HSE06 predicts that a (110) film of Sc2HfCu (about 9 Å thick (on the ordered crystal's own axes), with Au for the outermost Cu) has a WF of 3.36 eV.
r2SCAN gives a (100) film of CaPt2Ga2 (about 8 Å thick (on the ordered crystal's own axes), with Sr for the outermost Ca) a WF of 3.61 eV.
HSE06 predicts that a Mo$_2$WTa$_3$(110) slab (P4/mmm) (6.8 Å thick layer) has a WF of 4.81 eV.
OFR2 gives a Zn$_4$Pd$_2$Pt$_3$(11-20) slab (P-3m1) (6.4 Å thick layer) a WF of 4.91 eV.